Computed values

RPBE//rev-vdW-DF2 run on reaction Ir(cod)(Cp)* + O* → Ir(cod)* + cyclo[CH(O)CHCHCHCH]* on Ir(111), cod: 1,5-cyclooctadiene (remark: the path may rise further; only an estimate, as no saddle converged) finished: energy barrier measured from the isolated adsorbed reactants = 2.13 eV
RPBE//rev-vdW-DF2 run on reaction MoH2Cp2* + H* → MoHCp2* + H2* on Mo(111) (remark: the barrier may be far too high, as the path may not begin at the reactant's lowest pose) finished: energy barrier measured from the isolated adsorbed reactants = 1.30 eV
rev-vdW-DF2 run on surface step Ru(OH)* + H* → Ru* + H2O* on a Ru(10-15) surface (remark: this method missed its lab check; the saddle is only one stage's, and another may be higher; DFT didn't follow the whole path) finished: energy barrier measured from the isolated adsorbed reactants = 1.41 eV
RPBE//rev-vdW-DF2 run on reaction NH3* + F* → NH2* + HF* on the Cu(111) surface finished: energy barrier measured from the isolated adsorbed reactants = 0.65 eV